Computed values

crystal & method & work of separation [J/m²] & shortest interfacial contact distance [Å] & contact potential difference V$_{CPD}$ [eV] \\
\hline
ScB$_{12}$(111) (Fm$\bar{3}$m)/V$_{5}$Si$_{3}$(101) (I4/mcm) junction & r2SCAN+rVV10 & 5.13 & 2.00 & 1.55 \\